{"formula": "trigonal Ba2SH2", "sg": "No. 164", "case": "at a pressure of 3 GPa", "xc": "r2SCAN", "wavenumber of the lowest-lying optical phonon at the Brillouin zone centre (negative if imaginary) [cm-1]": 77.67, "average electronic part of the relative permittivity": 4.025, "directionally averaged long-wavelength refractive index": 2.006, "ne − no": 0.008}
{"formula": "Ta2SiC", "sg": "Immm", "xc": "PET-MAD-S 1.6 (machine-learned potential)", "wavenumber of the lowest-lying optical phonon at the Brillouin zone centre (negative if imaginary) [cm-1]": -94.66}
{"formula": "CdY2Ag", "sg": "P4/mmm", "case": "on the lattice of MgY2Ag", "xc": "HSE06", "wavenumber of the lowest-lying optical phonon at the Brillouin zone centre (negative if imaginary) [cm-1]": 70.95}
{"formula": "monoclinic CsRbTl2Hg2S4", "sg": "No. 3", "xc": "r2SCAN+D4", "wavenumber of the lowest-lying optical phonon at the Brillouin zone centre (negative if imaginary) [cm-1]": 12.17, "average electronic part of the relative permittivity": 4.784, "directionally averaged long-wavelength refractive index": 2.187}